formula	symmetry	system	functional	result
RbTlO(CO3)	Pm	-	DD-r2SCANH with spin-orbit coupling	computed bandgap 2.96 eV
YSiH	No. 63	-	r2SCAN meta-GGA	cell volume per atom 15.0 A^3/atom
Rb2SbClF4	No. 63	-	HSE06 hybrid DFT	computed bandgap 5.38 eV
lithium iridium arsenide Li2IrAs	No. 216	-	DFT (PBE)	cell volume per atom 13.3 A^3/atom
D019 yttrium trialuminide	-	-	phonons alone in r2SCAN, at 300 K	mean free path of conduction electrons at room temperature with the r2SCAN meta-GGA 12.5 nm
Nb2MoCN2	Amm2	-	r2SCAN meta-GGA	ΔEf -0.84 eV atom⁻¹
RbOs2O8I	P63/mmc	-	r2SCAN+rVV10	cell volume per atom 25.2 A^3/atom
SrYInTe3	C2/m	-	r2SCAN meta-GGA	electron effective mass m* 0.52 m_e
rubidium tribromide	No. 58	-	r2SCAN meta-GGA	total magnetic moment per atom 0.00 μ_B/atom
NaAs4O6Br	No. 191	-	r2SCAN+rVV10	lowest optical phonon frequency at Γ -89 cm-1; max. Gamma-point phonon frequency (incl. LO/TO splitting) 818 cm-1
K2Ge3O7	No. 15	-	r2SCAN+rVV10	theoretical density 4.52 g/cc; energy relative to the most stable decomposition products 34 meV atom⁻¹; cohesive energy per atom 4.78 eV atom⁻¹
Ba4AcSbTe4	No. 139	-	r2SCAN+rVV10	total magnetic moment per atom 0.00 μ_B/atom
barium niobium oxide BaNb2O5	No. 141	wavelength: 633, thickness: 10	PBEsol, for the best-conducting or the mean polarisation	energy of the lowest-lying plasmon mode for the most conducting or the mean polarization 2.13 eV
YRh3Ga2	P6/mmm	-	r2SCAN+rVV10	net transport spin polarization along the majority-spin direction 0.0 %; √⟨v_F²⟩ 5.78 10⁵ m/s; ωp,min over all directions 2.81 eV; bulk resistivity times mean free path, ρ0λ 13.0 10⁻¹⁶ Ω m²; ρ × λ (best axis) 6.3 10⁻¹⁶ Ω m²; resistivity scaling figure of merit ρ0 × λ (worst axis) 28.5 10⁻¹⁶ Ω m²
potassium barium antimonide K3Ba2Sb3	No. 121	temperature: 300	Boltzmann equation in PET-MAD, on a structure that the potential relaxed and DFT didn't	average phonon thermal conductivity at room temperature from Boltzmann transport with an ML potential 0.48 W/(m·K); BTE-calculated κ_latt in the direction of easiest heat flow at room temperature (ML interatomic potential) 0.56 W/(m·K); lattice contribution to the thermal conductivity at room temperature, minimized over direction (Boltzmann equation, ML interatomic potential) 0.32 W/(m·K); MLIP-based Boltzmann-transport lattice thermal conductivity anisotropy (highest/lowest direction) at room temperature 1.71; κL,avg (300 K, isotopically pure, BTE, MLIP) 0.48 W/(m·K); MLIP-BTE average phonon linewidth normalized by frequency at room temperature 4.5 %
zirconium tin telluride ZrSnTe	No. 129	-	vdW-DF3-opt2	total magnetic moment per atom 0.00 μ_B/atom